Relaxed structures from a DFT study of these cases:
- MoCl5 adsorbed on a full inhibitor layer of butanethiol (bound by BuSH → C4H9S* + ½ H2; 5.4 per nm²) on bare Pt(111)
- the reaction [C4H9S]* + MoCl5 → Cl* + [C4H9S]MoCl4 at a full inhibitor layer of butanethiol (bound by BuSH → C4H9S* + ½ H2; 5.4 per nm²) on bare Pt(111)
- the reaction MoCl5 → MoCl4* + Cl* at a full inhibitor layer of butanethiol (bound by BuSH → C4H9S* + ½ H2; 5.4 per nm²) on bare Pt(111)
- MoCl5 adsorbed on a full inhibitor layer of butanethiol (bound by BuSH → C4H9S* + ½ H2; 5.4 per nm²), less one molecule per cell, on bare Pt(111)
- the reaction [C4H9S]* + MoCl5 → Cl* + [C4H9S]MoCl4 at a full inhibitor layer of butanethiol (bound by BuSH → C4H9S* + ½ H2; 5.4 per nm²), less one molecule per cell, on bare Pt(111)
- the reaction MoCl5 → MoCl4* + Cl* at a full inhibitor layer of butanethiol (bound by BuSH → C4H9S* + ½ H2; 5.4 per nm²), less one molecule per cell, on bare Pt(111)

They can include metastable forms and reference structures, such as a clean host or a free molecule. Learned potentials proposed many of the starting structures, and made any amorphous part.

A slab (C36Cl5H81MoPt100S9, net moment 1.9 μB), relaxed in r2SCAN+rVV10 with the first 50 atoms held:
232
Lattice="13.878 0 0 -6.939 12.0187 0 0 0 30" pbc="T T F"
Pt 0 1.602 6
Pt 2.776 1.602 6
Pt 5.551 1.602 6
Pt 8.327 1.602 6
Pt 11.102 1.602 6
Pt -1.388 4.006 6
Pt 1.388 4.006 6
Pt 4.163 4.006 6
Pt 6.939 4.006 6
Pt 9.715 4.006 6
Pt -2.776 6.41 6
Pt 0 6.41 6
Pt 2.776 6.41 6
Pt 5.551 6.41 6
Pt 8.327 6.41 6
Pt -4.163 8.814 6
Pt -1.388 8.814 6
Pt 1.388 8.814 6
Pt 4.163 8.814 6
Pt 6.939 8.814 6
Pt -5.551 11.217 6
Pt -2.776 11.217 6
Pt 0 11.217 6
Pt 2.776 11.217 6
Pt 5.551 11.217 6
Pt 1.388 0.801 8.266
Pt 4.163 0.801 8.266
Pt 6.939 0.801 8.266
Pt 9.715 0.801 8.266
Pt 12.49 0.801 8.266
Pt 0 3.205 8.266
Pt 2.776 3.205 8.266
Pt 5.551 3.205 8.266
Pt 8.327 3.205 8.266
Pt 11.102 3.205 8.266
Pt -1.388 5.609 8.266
Pt 1.388 5.609 8.266
Pt 4.163 5.609 8.266
Pt 6.939 5.609 8.266
Pt 9.715 5.609 8.266
Pt -2.776 8.012 8.266
Pt 0 8.012 8.266
Pt 2.776 8.012 8.266
Pt 5.551 8.012 8.266
Pt 8.327 8.012 8.266
Pt -4.163 10.416 8.266
Pt -1.388 10.416 8.266
Pt 1.388 10.416 8.266
Pt 4.163 10.416 8.266
Pt 6.939 10.416 8.266
Pt -1.361 2.373 10.463
Pt 4.166 2.39 10.473
Pt -2.748 4.807 10.499
Pt 0.054 4.785 10.493
Pt 5.581 4.787 10.494
Pt 8.344 4.789 10.531
Pt -4.143 7.189 10.508
Pt 1.425 7.203 10.487
Pt 6.942 7.203 10.527
Pt -0.006 9.57 10.503
Pt 8.325 9.56 10.504
Pt -4.149 11.99 10.474
Pt -1.368 11.97 10.496
Pt 4.154 11.974 10.517
Pt 6.92 11.972 10.5
Pt 1.409 2.356 10.587
Pt 6.999 2.402 10.573
Pt 9.714 2.424 10.551
Pt 2.786 4.832 10.565
Pt -1.403 7.226 10.621
Pt 4.219 7.214 10.559
Pt -2.785 9.599 10.601
Pt 2.811 9.64 10.569
Pt 1.369 11.978 10.56
Pt 5.558 9.605 10.726
Pt 5.578 1.54 12.704
Pt 11.134 1.58 12.68
Pt -1.29 3.938 12.698
Pt 4.179 3.895 12.739
Pt 8.375 6.252 12.725
Pt 1.399 8.76 12.717
Pt -5.543 11.148 12.684
Pt 0.062 1.573 12.827
Pt 2.771 1.57 12.829
Pt 0.11 6.306 12.784
Pt 5.586 6.347 12.843
Pt -4.018 8.774 12.818
Pt -2.791 11.177 12.819
Pt 8.304 1.54 12.902
Pt 1.439 3.943 12.897
Pt 6.959 3.875 12.912
Pt 9.811 3.904 12.908
Pt -2.612 6.33 12.889
Pt 2.838 6.285 12.88
Pt 6.897 8.816 12.934
Pt -0.013 11.108 12.87
Pt -1.286 8.647 12.994
Pt 4.168 8.807 12.97
Pt 2.813 11.195 12.975
Pt 5.571 11.165 13.001
S 8.432 8.067 14.403
S 3.396 0.346 14.646
S 5.907 4.904 14.64
S 2.995 7.756 14.624
S 12.924 0.666 14.655
S 10.466 5.199 14.7
S 8.845 0.347 14.776
S -0.895 10.032 14.773
Cl 1.49 3.763 15.183
H 9.788 2.46 15.361
H -1.94 3.423 15.445
H 5.618 0.89 15.479
H 5.223 7.595 15.502
H -1.158 5.005 15.573
H -6.295 11.162 15.61
H 4.451 2.231 15.665
C -2.089 4.463 15.75
H 8.062 5.259 15.702
C 4.599 1.153 15.779
H 1.282 9.821 15.822
H -4.682 9.861 15.814
C 0.256 0.111 15.923
H 1.059 0.85 15.896
H 10.839 1.142 15.903
C 9.806 1.49 15.858
C 7.029 5.399 16.02
C 4.24 7.489 15.959
H 0.337 8.325 15.959
C -5.114 8.881 16.035
C 0.294 9.412 16.04
H 6.856 6.463 16.202
H 4.086 6.468 16.323
H -3.206 7.975 16.433
H 7.779 9.004 16.494
H 3.861 9.513 16.596
H 9.297 7 16.931
C -4.201 8.026 16.893
H 6.87 3.504 17.01
C 3.992 8.519 17.045
H 8.064 1.493 17.133
C 4.24 0.671 17.177
C 9.157 1.516 17.234
H 10.215 4.425 17.213
C -2.576 4.58 17.19
C 6.665 4.557 17.231
H 5.611 11.491 17.243
H -2.543 11.607 17.239
C 13.451 0.096 17.28
H 3.174 0.849 17.343
H 5.589 4.63 17.427
C -0.244 9.872 17.392
H -0.27 10.969 17.418
H 13.127 1.116 17.505
Cl 1.314 6.03 17.485
H -1.285 9.537 17.493
H -2.401 5.596 17.554
H 3.064 8.267 17.565
H 6.017 9.03 17.556
H 2.451 11.444 17.645
H 9.394 2.476 17.706
H 11.793 2.57 17.714
C 5.15 8.564 18.038
C 9.624 0.381 18.131
H 6.096 1.217 18.125
C -1.925 3.573 18.124
H -0.842 3.728 18.126
H 10.716 0.427 18.207
H 4.852 2.456 18.192
H -5.433 12.001 18.233
C 5.021 1.378 18.276
Cl 1.773 2.908 18.338
H 8.505 5.001 18.27
H 5.444 7.541 18.295
C -4.108 8.578 18.315
H -3.692 9.593 18.292
H 7.49 10.543 18.387
C -6.449 11.635 18.408
C 7.43 4.98 18.483
H 0.654 8.256 18.49
H 1.576 9.742 18.541
C 0.559 9.34 18.579
H 7.152 6.009 18.743
H 8.757 8.675 18.724
H -2.261 7.556 18.851
H 4.465 10.34 19.071
C -3.28 7.684 19.226
H -3.728 6.69 19.305
C 4.781 9.321 19.304
H 7.497 3.035 19.433
C 9.014 0.435 19.521
H 7.923 0.454 19.47
H 10.312 3.456 19.537
C 11.39 3.645 19.535
Mo 1.682 4.867 19.541
C 4.605 0.902 19.661
C 7.157 4.049 19.656
S 3.665 5.909 19.71
C 0.021 0.099 19.775
H 3.95 8.823 19.81
H -2.23 11.836 19.751
H 0.126 1.182 19.852
H 3.563 1.163 19.86
H 6.087 3.994 19.868
C -0.083 9.681 19.916
H -2.321 4.629 19.974
H -1.07 9.224 20
H 5.619 9.382 20.001
H -0.202 10.758 20.048
H 5.914 11.862 19.953
H 9.336 1.333 20.051
H 2.361 11.589 20.123
H 11.861 2.909 20.191
H -3.211 8.097 20.234
H 5.213 1.363 20.442
Cl -0.019 6.063 20.502
H 7.668 4.382 20.561
H -6.324 11.674 20.578
H 0.52 9.304 20.744
H 5.432 6.105 21.254
C 4.404 5.751 21.376
Cl 1.94 3.597 21.521
H 4.422 4.694 21.642
H 3.668 7.626 22.133
H 2.617 6.248 22.443
C 3.662 6.569 22.42
C 4.278 6.4 23.805
H 5.331 6.7 23.78
H 4.263 5.338 24.07
H 3.561 8.273 24.633
H 2.485 6.904 24.909
C 3.533 7.206 24.861
H 3.969 7.064 25.851

A slab (C32Cl5H72MoPt100S8, net moment 1.5 μB), relaxed in r2SCAN+rVV10 with the first 50 atoms held:
218
Lattice="13.878 0 0 -6.939 12.0187 0 0 0 30" pbc="T T F"
Pt 0 1.602 6
Pt 2.776 1.602 6
Pt 5.551 1.602 6
Pt 8.327 1.602 6
Pt 11.102 1.602 6
Pt -1.388 4.006 6
Pt 1.388 4.006 6
Pt 4.163 4.006 6
Pt 6.939 4.006 6
Pt 9.715 4.006 6
Pt -2.776 6.41 6
Pt 0 6.41 6
Pt 2.776 6.41 6
Pt 5.551 6.41 6
Pt 8.327 6.41 6
Pt -4.163 8.814 6
Pt -1.388 8.814 6
Pt 1.388 8.814 6
Pt 4.163 8.814 6
Pt 6.939 8.814 6
Pt -5.551 11.217 6
Pt -2.776 11.217 6
Pt 0 11.217 6
Pt 2.776 11.217 6
Pt 5.551 11.217 6
Pt 1.388 0.801 8.266
Pt 4.163 0.801 8.266
Pt 6.939 0.801 8.266
Pt 9.715 0.801 8.266
Pt 12.49 0.801 8.266
Pt 0 3.205 8.266
Pt 2.776 3.205 8.266
Pt 5.551 3.205 8.266
Pt 8.327 3.205 8.266
Pt 11.102 3.205 8.266
Pt -1.388 5.609 8.266
Pt 1.388 5.609 8.266
Pt 4.163 5.609 8.266
Pt 6.939 5.609 8.266
Pt 9.715 5.609 8.266
Pt -2.776 8.012 8.266
Pt 0 8.012 8.266
Pt 2.776 8.012 8.266
Pt 5.551 8.012 8.266
Pt 8.327 8.012 8.266
Pt -4.163 10.416 8.266
Pt -1.388 10.416 8.266
Pt 1.388 10.416 8.266
Pt 4.163 10.416 8.266
Pt 6.939 10.416 8.266
Pt 8.339 0.023 10.485
Pt -1.36 2.393 10.508
Pt 4.154 2.421 10.516
Pt 0.031 4.789 10.469
Pt 2.784 4.801 10.55
Pt 8.335 4.802 10.507
Pt 1.428 7.24 10.49
Pt 6.897 7.197 10.505
Pt 9.725 7.176 10.5
Pt -0.004 9.586 10.484
Pt 8.335 9.57 10.484
Pt -4.146 12.005 10.491
Pt -1.407 12.015 10.466
Pt 4.14 11.987 10.501
Pt 6.921 11.997 10.48
Pt 1.417 2.345 10.611
Pt 6.979 2.454 10.585
Pt 9.708 2.454 10.571
Pt -2.721 4.778 10.567
Pt 5.541 4.802 10.565
Pt -1.441 7.209 10.569
Pt 4.176 7.226 10.561
Pt -2.779 9.597 10.622
Pt 5.564 9.608 10.625
Pt 2.787 9.614 10.694
Pt 5.579 1.625 12.71
Pt 11.083 1.601 12.7
Pt 0.047 6.436 12.658
Pt 8.281 6.353 12.668
Pt -5.55 11.163 12.667
Pt -0.055 11.262 12.655
Pt 0.108 1.538 12.831
Pt 1.474 4.011 12.798
Pt 2.769 6.461 12.807
Pt -4.097 8.756 12.837
Pt 5.513 11.165 12.834
Pt 2.833 1.565 12.924
Pt 8.29 1.648 12.901
Pt -1.294 3.954 12.858
Pt 4.194 3.983 12.886
Pt 9.766 3.967 12.93
Pt -2.667 6.366 12.94
Pt -1.394 8.818 12.93
Pt 6.913 8.827 12.86
Pt 1.369 8.871 12.927
Pt -2.805 11.139 12.868
Pt 2.724 11.218 12.93
Pt 6.924 4.043 12.983
Pt 5.488 6.426 12.968
Pt 4.152 8.832 13.018
S 12.8 0.591 14.545
S 8.376 8.196 14.51
S 0.202 4.286 14.636
S 3.439 0.23 14.735
S 8.653 0.278 14.695
S 10.208 5.323 14.739
S -0.061 9.138 14.739
H 5.806 0.431 15.076
S 6.988 4.865 15.119
Cl 2.57 6.533 15.127
Cl 4.062 3.907 15.303
Cl 4.699 8.714 15.391
H 1.268 2.304 15.491
H 0.141 6.853 15.543
H 6.88 10.68 15.493
H 6.565 2.579 15.563
H 11.627 3.579 15.634
C 4.942 0.65 15.706
H 9.984 2.023 15.668
Mo 4.952 6.211 15.67
H -4.807 10.209 15.675
H 10.738 0.44 15.816
C 9.803 0.981 15.939
H 4.882 1.722 15.886
C 0.524 2.989 15.9
C 6.772 11.692 15.868
H 0.819 0.134 15.977
H -0.415 2.448 16.044
C -2.579 4.552 16.003
C -0.255 7.781 15.954
C -5.093 9.206 15.99
H -1.704 5.2 16.095
H -1.335 7.663 16.081
H 8.11 3.114 16.188
C 7.043 3.345 16.166
H -3.026 8.806 16.38
H -4.081 7.422 16.645
H 7.856 9.224 16.556
C -4 8.506 16.781
H -2.018 10.839 16.867
H 1.94 4.152 17.026
H 5.009 11.216 16.98
C -1.93 11.92 17.027
Cl 6.698 6.993 17.136
H 1.473 8.451 17.053
H 1.324 10.935 17.089
C 5.954 11.741 17.146
C 0.985 3.644 17.185
H 9.715 3.755 17.227
C 9.253 0.804 17.343
C 10.566 4.432 17.33
C 0.427 8.188 17.25
H 6.024 0.062 17.417
H 12.64 0.763 17.385
H 8.32 1.365 17.461
H 0.269 4.414 17.479
C 6.44 3.427 17.564
H 5.528 4.028 17.552
H 10.148 5.4 17.624
H -0.056 9.09 17.648
H 2.985 10.786 17.606
H 2.998 0.014 17.771
H 6.115 2.412 17.83
Cl 3.819 6.041 17.827
C 2.074 11.376 17.753
H 1.02 6.255 17.918
C 3.989 0.389 18.048
H 9.976 1.263 18.032
H 3.927 1.482 17.99
H 1.707 1.774 17.955
H 11.936 2.961 18.088
H 6.791 10.04 18.167
C 1.119 2.624 18.311
H -0.642 6.671 18.338
C 0.38 7.063 18.277
C -4.108 8.828 18.268
C 6.65 11.11 18.347
C 11.506 3.915 18.417
H 7.803 4.886 18.366
H -4.144 9.913 18.408
H -1.53 4.607 18.515
H -6.23 11.547 18.469
H 0.13 2.224 18.565
H 8.815 8.439 18.635
C 7.356 3.937 18.668
H 8.176 3.227 18.811
H -2.001 8.653 18.751
H -2.907 7.156 18.949
C -2.96 8.241 19.075
C 1.614 11.281 19.2
H 2.775 3.586 19.325
H 0.689 11.844 19.353
H 1.432 10.249 19.497
H 4.849 10.841 19.519
C -2.607 12.001 19.474
C 1.77 3.221 19.551
H 1.886 7.846 19.613
H -2.439 10.925 19.555
C 5.834 11.304 19.619
C 0.853 7.493 19.656
H 12.624 0.348 19.831
H 5.246 0.483 19.804
H 10.077 2.963 19.755
C 10.846 3.737 19.778
H 1.194 4.074 19.919
H 5.819 4.879 19.854
H 2.365 11.697 19.877
C 6.597 4.122 19.973
H 10.37 4.663 20.108
H 0.229 8.296 20.059
H -3.069 8.446 20.141
H 3.537 0.253 20.171
H 6.112 3.191 20.283
H 1.84 2.49 20.359
H 0.821 6.661 20.362
H 11.583 3.452 20.531
H 6.325 10.854 20.483
H 7.26 4.436 20.782

A slab (C32Cl5H72MoPt100S8, net moment 1.5 μB), relaxed in r2SCAN+rVV10 with the first 50 atoms held:
218
Lattice="13.878 0 0 -6.939 12.0187 0 0 0 30" pbc="T T F"
Pt 0 1.602 6
Pt 2.776 1.602 6
Pt 5.551 1.602 6
Pt 8.327 1.602 6
Pt 11.102 1.602 6
Pt -1.388 4.006 6
Pt 1.388 4.006 6
Pt 4.163 4.006 6
Pt 6.939 4.006 6
Pt 9.715 4.006 6
Pt -2.776 6.41 6
Pt 0 6.41 6
Pt 2.776 6.41 6
Pt 5.551 6.41 6
Pt 8.327 6.41 6
Pt -4.163 8.814 6
Pt -1.388 8.814 6
Pt 1.388 8.814 6
Pt 4.163 8.814 6
Pt 6.939 8.814 6
Pt -5.551 11.217 6
Pt -2.776 11.217 6
Pt 0 11.217 6
Pt 2.776 11.217 6
Pt 5.551 11.217 6
Pt 1.388 0.801 8.266
Pt 4.163 0.801 8.266
Pt 6.939 0.801 8.266
Pt 9.715 0.801 8.266
Pt 12.49 0.801 8.266
Pt 0 3.205 8.266
Pt 2.776 3.205 8.266
Pt 5.551 3.205 8.266
Pt 8.327 3.205 8.266
Pt 11.102 3.205 8.266
Pt -1.388 5.609 8.266
Pt 1.388 5.609 8.266
Pt 4.163 5.609 8.266
Pt 6.939 5.609 8.266
Pt 9.715 5.609 8.266
Pt -2.776 8.012 8.266
Pt 0 8.012 8.266
Pt 2.776 8.012 8.266
Pt 5.551 8.012 8.266
Pt 8.327 8.012 8.266
Pt -4.163 10.416 8.266
Pt -1.388 10.416 8.266
Pt 1.388 10.416 8.266
Pt 4.163 10.416 8.266
Pt 6.939 10.416 8.266
Pt 5.532 0 10.469
Pt 8.335 0.026 10.485
Pt -1.362 2.393 10.507
Pt 4.155 2.423 10.521
Pt 0.029 4.788 10.467
Pt 8.33 4.804 10.511
Pt 1.428 7.237 10.484
Pt 6.901 7.197 10.508
Pt 9.723 7.177 10.503
Pt -0.005 9.59 10.482
Pt 8.338 9.568 10.485
Pt -4.144 12.007 10.49
Pt 4.141 11.984 10.499
Pt 6.924 11.997 10.477
Pt 1.417 2.351 10.607
Pt 6.979 2.455 10.593
Pt 9.704 2.454 10.569
Pt -2.725 4.778 10.563
Pt 2.785 4.8 10.553
Pt 5.544 4.8 10.572
Pt -1.443 7.211 10.562
Pt 4.178 7.222 10.559
Pt -2.779 9.602 10.624
Pt 5.572 9.603 10.626
Pt 2.787 9.613 10.675
Pt 0.046 6.433 12.648
Pt 5.576 1.627 12.72
Pt 11.083 1.594 12.692
Pt 8.28 6.352 12.676
Pt -5.545 11.161 12.662
Pt -0.057 11.263 12.663
Pt 0.105 1.536 12.824
Pt 1.464 4.02 12.804
Pt 2.772 6.461 12.806
Pt -4.088 8.759 12.842
Pt 5.519 11.164 12.828
Pt 2.823 1.577 12.911
Pt 8.287 1.645 12.916
Pt -1.298 3.946 12.857
Pt 4.19 3.991 12.896
Pt 9.76 3.96 12.92
Pt -2.662 6.361 12.927
Pt -1.392 8.823 12.919
Pt 6.932 8.825 12.879
Pt 1.372 8.864 12.904
Pt -2.798 11.152 12.878
Pt 2.718 11.215 12.912
Pt 6.92 4.032 13.009
Pt 5.497 6.431 12.962
Pt 4.158 8.836 12.997
S 8.415 8.205 14.54
S 12.835 0.567 14.55
S 0.18 4.292 14.646
S 3.386 0.246 14.719
S 8.647 0.247 14.691
S 10.211 5.313 14.715
S -0.049 9.108 14.724
H 5.655 0.95 15.045
S 6.991 4.859 15.139
Cl 2.555 6.568 15.128
Cl 4.04 3.956 15.321
H 1.283 2.317 15.438
Cl 4.655 8.755 15.361
H 0.11 6.812 15.499
H 6.91 10.643 15.48
H 11.637 3.566 15.617
Mo 4.946 6.247 15.646
H 10.773 0.267 15.718
C 4.817 0.771 15.729
H 10.109 1.895 15.652
H -4.634 10.167 15.702
H 0.885 0.086 15.931
C 9.88 0.859 15.904
C 0.534 2.977 15.88
C -0.295 7.735 15.91
C 6.828 11.661 15.851
H -0.39 2.412 16.022
H 6.185 2.768 15.958
C 11.244 4.505 16.006
H -1.379 7.621 15.99
C -4.994 9.193 16.033
H 7.931 2.924 16.089
H 4.514 1.72 16.171
H -1.797 5.181 16.208
C 6.981 3.427 16.286
H -1.626 10.793 16.383
H -3.967 7.364 16.556
H 7.951 9.296 16.579
H -2.97 8.808 16.656
C -1.76 11.791 16.813
C -3.973 8.416 16.864
H 9.609 3.558 17.028
H 1.807 4.313 16.994
H 5.08 11.25 17.025
Cl 6.695 7.097 17.051
H 1.387 8.399 17.08
H 1.327 10.878 17.091
H 6.167 0.072 17.186
C 1.016 3.582 17.183
C 10.387 4.294 17.244
C 0.342 8.11 17.238
C 6.053 11.731 17.156
C 9.404 0.669 17.33
H 12.793 0.762 17.411
H 8.525 1.292 17.523
H 2.345 1.954 17.549
H 9.859 5.22 17.496
H 3.012 10.603 17.453
C 6.796 3.841 17.741
H 0.196 4.11 17.677
H -0.17 8.985 17.658
C 2.158 11.243 17.704
H -3.667 11.262 17.664
H 6.062 4.645 17.804
Cl 3.852 6.067 17.828
H 0.935 6.152 17.824
H 10.198 1.05 17.986
C -2.745 11.764 17.976
C 1.559 2.488 18.096
H 7.724 4.256 18.142
H 6.806 9.977 18.146
H 3.906 0.771 18.226
H 5.321 2.373 18.24
H 11.745 2.901 18.172
C 0.294 6.942 18.216
H 0.774 1.749 18.298
H -0.726 6.541 18.254
C 6.769 11.056 18.323
C 11.206 3.82 18.441
C -4.268 8.479 18.363
H -6.071 11.406 18.375
H 8.608 8.078 18.538
H 6.954 1.849 18.608
C 6.284 2.715 18.634
H -1.902 4.564 18.673
H -4.293 9.521 18.693
H -3.279 6.637 18.935
H -2.238 8.052 19.011
H -1.758 10.117 18.99
H 2.898 3.767 19.213
C -3.256 7.699 19.188
C -2.159 11.107 19.216
C 1.817 11.109 19.18
C 2.113 3.033 19.404
H 1.577 10.079 19.447
H 0.956 11.731 19.441
H 9.569 2.826 19.465
C 0.761 7.315 19.613
H 1.796 7.664 19.587
H 5.026 10.965 19.601
C 6.057 11.324 19.641
H -1.339 11.71 19.61
C 10.337 3.577 19.668
H 2.652 11.432 19.807
H 12.97 0.377 19.863
H 2.529 2.235 20.024
H 1.329 3.529 19.983
H 9.825 4.495 19.969
H 0.141 8.107 20.044
H -2.901 10.993 20.008
C 6.105 3.188 20.07
H 5.422 4.039 20.109
H 0.721 6.456 20.286
H -3.457 7.79 20.257
H 10.93 3.231 20.516
H 7.059 3.507 20.498
H 6.551 10.82 20.473
H 5.7 2.397 20.705

A slab (C32Cl5H72MoPt100S8, net moment 2.4 μB), relaxed in r2SCAN+rVV10 with the first 50 atoms held:
218
Lattice="13.878 0 0 -6.939 12.0187 0 0 0 30" pbc="T T F"
Pt 0 1.602 6
Pt 2.776 1.602 6
Pt 5.551 1.602 6
Pt 8.327 1.602 6
Pt 11.102 1.602 6
Pt -1.388 4.006 6
Pt 1.388 4.006 6
Pt 4.163 4.006 6
Pt 6.939 4.006 6
Pt 9.715 4.006 6
Pt -2.776 6.41 6
Pt 0 6.41 6
Pt 2.776 6.41 6
Pt 5.551 6.41 6
Pt 8.327 6.41 6
Pt -4.163 8.814 6
Pt -1.388 8.814 6
Pt 1.388 8.814 6
Pt 4.163 8.814 6
Pt 6.939 8.814 6
Pt -5.551 11.217 6
Pt -2.776 11.217 6
Pt 0 11.217 6
Pt 2.776 11.217 6
Pt 5.551 11.217 6
Pt 1.388 0.801 8.266
Pt 4.163 0.801 8.266
Pt 6.939 0.801 8.266
Pt 9.715 0.801 8.266
Pt 12.49 0.801 8.266
Pt 0 3.205 8.266
Pt 2.776 3.205 8.266
Pt 5.551 3.205 8.266
Pt 8.327 3.205 8.266
Pt 11.102 3.205 8.266
Pt -1.388 5.609 8.266
Pt 1.388 5.609 8.266
Pt 4.163 5.609 8.266
Pt 6.939 5.609 8.266
Pt 9.715 5.609 8.266
Pt -2.776 8.012 8.266
Pt 0 8.012 8.266
Pt 2.776 8.012 8.266
Pt 5.551 8.012 8.266
Pt 8.327 8.012 8.266
Pt -4.163 10.416 8.266
Pt -1.388 10.416 8.266
Pt 1.388 10.416 8.266
Pt 4.163 10.416 8.266
Pt 6.939 10.416 8.266
Pt 0.023 0.012 10.523
Pt 4.15 2.37 10.477
Pt -2.754 4.8 10.484
Pt 0.025 4.777 10.477
Pt 2.751 4.785 10.502
Pt 5.566 4.776 10.489
Pt 8.339 4.784 10.5
Pt -4.149 7.223 10.486
Pt -1.4 7.215 10.516
Pt 1.426 7.243 10.525
Pt 6.91 7.221 10.496
Pt -5.518 9.603 10.503
Pt 2.812 9.596 10.485
Pt -4.129 12.017 10.504
Pt -1.356 11.969 10.508
Pt 1.395 11.995 10.519
Pt 4.18 12 10.533
Pt 12.473 2.349 10.562
Pt 7.005 2.399 10.565
Pt 9.741 2.421 10.552
Pt 4.173 7.152 10.586
Pt 0.024 9.586 10.596
Pt 5.63 9.65 10.61
Pt 1.378 2.384 10.686
Pt -2.757 9.627 10.652
Pt 5.571 1.583 12.697
Pt 4.142 3.923 12.686
Pt -1.319 3.987 12.715
Pt 8.323 6.331 12.654
Pt 0.046 6.396 12.695
Pt 4.235 8.793 12.747
Pt -5.505 11.179 12.705
Pt -2.666 6.412 12.775
Pt 2.844 11.135 12.756
Pt 2.769 1.55 12.939
Pt 8.276 1.575 12.855
Pt 11.05 1.648 12.888
Pt 1.394 3.904 12.942
Pt 6.95 3.929 12.875
Pt 9.787 4.022 12.872
Pt 2.841 6.369 12.891
Pt 5.543 6.391 12.875
Pt -4.048 8.82 12.854
Pt -1.281 8.771 12.918
Pt 1.519 8.761 12.945
Pt 6.947 8.818 12.909
Pt -2.709 11.178 12.924
Pt 0.03 11.175 12.875
Pt 0.016 1.587 12.953
Pt 5.602 11.162 12.965
S 8.433 8.146 14.496
S 5.908 4.955 14.61
S 1.651 5.424 14.618
S 12.907 0.577 14.741
S 9.594 1.139 14.663
S 10.423 5.392 14.667
S 3.515 0.378 14.751
H 4.332 8.479 15.106
S 2.103 9.343 15.12
Cl -1.33 8.25 15.229
H 5.511 1.688 15.301
H -5.981 11.32 15.335
Cl -0.18 11.415 15.298
H 8.606 3.2 15.35
H 3.49 4.135 15.484
H -1.205 5.465 15.528
H -1.838 3.81 15.604
H 3.971 2.432 15.742
C 0.419 0.103 15.831
C 4.551 1.509 15.791
C -2.078 4.863 15.787
H 7.971 5.328 15.847
C 3.516 8.433 15.841
H 1.073 0.976 15.85
C 9.285 2.522 15.861
C 2.74 4.773 15.945
H 3.201 7.398 15.948
H -4.67 9.955 15.898
H 10.252 3.007 15.975
C 6.914 5.538 16.029
H 6.777 6.619 16.074
C 8.57 9.089 16.084
H 3.248 5.654 16.343
H 7.55 9.413 16.303
H 1.653 3.091 16.733
Mo 0.227 9.451 16.676
C 1.922 4.11 17.036
H -3.675 8.068 17.011
H 4.242 10.064 17.041
H 7.999 1.285 17.102
H 6.413 3.759 17.126
C 4.699 1.054 17.235
C 8.745 2.078 17.211
H 0.987 4.66 17.161
C -2.549 5.139 17.211
H 8.665 7.221 17.166
C 9.134 8.209 17.184
C 3.917 9.026 17.175
H 6.096 11.007 17.185
C 6.868 11.784 17.226
H 5.405 0.227 17.316
C 6.359 4.845 17.263
H -2.695 6.216 17.331
H 5.932 8.229 17.306
H 12.435 1.4 17.399
H 10.349 4.673 17.375
H 5.295 5.081 17.36
H -3.884 11.733 17.504
H 8.215 2.946 17.616
H 2.621 1.403 17.714
Cl 0.886 7.396 17.68
H 5.154 1.9 17.77
H 3.049 9.061 17.831
H -6.169 11.357 17.785
C 3.401 0.662 17.928
H 0.184 1.766 17.924
H 4.67 7.151 17.884
C 4.992 8.199 17.872
H 10.207 0.688 17.966
C 13.286 0.995 17.954
Cl -1.714 9.632 18.047
H -1.306 3.604 18.076
C 9.806 1.673 18.224
H 10.639 2.383 18.165
H -0.65 5.233 18.184
H 3.59 3.52 18.281
C -1.569 4.649 18.27
Cl 1.312 10.788 18.263
C 2.677 4.12 18.366
H 8.141 4.995 18.469
C 7.076 5.246 18.546
H 2.998 5.151 18.558
C -4.965 8.85 18.553
H -4.496 9.839 18.564
H 7.029 6.333 18.658
H 7.84 9.007 18.705
C 5.215 8.671 19.303
H 5.59 9.697 19.325
H 12.066 0.003 19.448
C 3.583 0.513 19.431
C 12.885 0.724 19.394
H 1.511 2.608 19.415
C 1.839 3.641 19.543
C 9.254 1.67 19.643
H -3.308 7.927 19.577
H -2.59 11.786 19.649
H 8.378 1.024 19.721
H 6.499 3.482 19.671
H 0.951 4.266 19.66
C -2.128 4.798 19.678
H 9.064 7.007 19.696
C -4.389 8.014 19.686
H 10.806 4.257 19.789
C 6.463 4.571 19.766
H 5.935 8.043 19.833
H 2.656 0.199 19.919
H 3.891 1.46 19.882
H 12.553 1.639 19.891
H 8.954 2.68 19.938
H 5.416 4.861 19.882
H -2.314 5.848 19.911
H 4.275 8.651 19.858
H -0.152 0.32 19.965
H 9.993 1.318 20.364
H -1.433 4.411 20.425
H 2.408 3.691 20.473
H 6.991 4.843 20.681
H -4.592 8.474 20.655
